Calculated properties

## LaInS2 (space group R-3m, #166), biaxial ε∥ = +3%, (0001) plane
HSE06 results
me*: 0.77 m₀

## C2H6Cl5TaTe (space group Cmc21), at 2 GPa
r2SCAN+rVV10 results
remark: doubtful
me*: 3.35 m₀

## Cs2GeClBr3 (space group Immm), -2% biaxial strain in the (001) plane
SCAN results
me*: 0.17 m₀

## C5N4 (space group R3c, #161)
rev-vdW-DF2 results
remark: doubtful
me*: 2.33 m₀

## RbCrS2O8 (space group P-3, #147)
PBEsol results
remark: doubtful
me*: 6.38 m₀

## titanite-type CaSi2O5 (space group C2/c, #15)
PBEsol+D3 results
me*: 0.44 m₀

## LiKPb2Cl6 (space group R3)
LDA results
me*: 0.90 m₀

## S (space group P-1, #2), under 1.5 GPa pressure
PBEsol+D3 results
remark: doubtful
me*: 0.98 m₀

## CsRbNaYCl6 (space group F-43m)
LDA results
me*: 0.84 m₀

## Ca2MgO2I2 (space group C2/m, #12)
PBEsol+D3(BJ) results
me*: 0.32 m₀

## chalcopyrite-type ZnSiP2, biaxial ε∥ = -1.6%, (110) plane
PBEsol results
me*: 0.34 m₀
experimental value: unstrained ZnSiP2 (I-42d): electron mass = 0.4 m_e (single crystal)

## Bi2Si2O7 (space group Fd-3m, #227)
r2SCAN results
me*: 0.38 m₀

## wurtzite ZnSe (space group P63mc, #186), uniaxial [1-100] strain of -1.5%
GLLB-SC results
me*: 0.12 m₀
experimental value: unstrained ZnSe (zincblende, F-43m): electron mass = 0.14 m_e

## h-BN (space group P63/mmc, #194), ε_biax = -4.5% in the (0001) plane, all other strains zero
rev-vdW-DF2 results
me*: 0.54 m₀

## Ba3SnO5 (space group P-43m), on the lattice of Ba3GeO5
LDA results
me*: 0.41 m₀

## CdInGaGeN4 (space group I-4), -3% uniaxial strain along [100], other dimensions held
r2SCAN results
me*: 0.12 m₀

## YbTaO4 (space group I41/amd, #141)
mBJ results
me*: 1.26 m₀

## Rb2KAg3Sb2 (space group R-3m)
PBEsol results
me*: 0.31 m₀

## coesite (SiO2) (space group C2/c, #15)
r2SCAN results
me*: 0.47 m₀
experimental value: SiO2 (amorphous): electron mass = 0.5 m_e (film, tunnelling effective mass, thermally grown thin oxide, Fowler-Nordheim tunnelling)

## Ga2Al4P3Sb3 (space group P-4m2, #115)
TASK results
me*: 0.23 m₀

## Y3GaO6 (space group Cmc21, #36), biaxial ε∥ = +1%, (001) plane
HSE06 results
me*: 0.45 m₀

## rhombohedral LaGaO3 (space group R-3c, #167), shear strain of +5.4% between the [0001] and [1-100] directions
HSE06 results
me*: 0.45 m₀

## BaCa5O6 (space group C2/m, #12), biaxial ε∥ = -1.5%, (001) plane
r2SCAN results
remark: doubtful
me*: 0.55 m₀

## N (space group Immm), at 3 GPa
rev-vdW-DF2 results
me*: 1.45 m₀